{"formula": "rhombohedral GeSe", "xc": "r2SCAN+D4", "net moment [μB/atom]": 0.00}